1. CsPbBr3 (cesium lead bromide) in R-3c, rhombohedral: HSE06 hybrid DFT calculated band gap 2.66 eV
2. ZrTi2W in P4/mmm, tetragonal: HISS calculated band gap 0.00 eV
3. In5NP4 in I-4: HSE06 hybrid DFT calculated band gap 0.93 eV
4. Cd3S2Se in Cmc2_1, orthorhombic: GW (G₀W₀@r2SCAN) calculated band gap 2.01 eV
5. MgZnO2 in P-4m2, +2% uniaxial strain along [001]: B3LYP calculated band gap 4.07 eV; vs measured: Mg0.5Zn0.5O (alloy): band gap 4.5 eV (film)
6. InAl4P4Sb in R3m, +3% uniaxial strain along [11-20], other dimensions held: HSE06 hybrid DFT calculated band gap 0.87 eV
7. YGa2AlN4 in I-4, tetragonal, keeping the ScGa2AlN4 lattice: HSE06 hybrid DFT calculated band gap 3.59 eV
8. Ba2CuSeO6 in Fm-3m: PBEsol+SOC (remark: doubtful) calculated band gap 0.00 eV
9. tetragonal rutile tin dioxide, under uniaxial strain of +1.2% in the [001] direction: HSE06 hybrid DFT calculated band gap 2.71 eV; vs measured: unstrained SnO2 (rutile, P42/mnm): band gap 3.62 eV (298 K)
10. Ta2Cr3Mn in R-3m, rhombohedral, keeping the Ta2V3Mn lattice: r2SCAN+rVV10 calculated band gap 0.00 eV
11. AgCuCdSnSeS3 in P1, triclinic, +3% biaxial strain parallel to (010), zero out-of-plane strain: HISS calculated band gap 1.61 eV
12. VMo3N4 in P-6m2, hexagonal: HISS calculated band gap 0.00 eV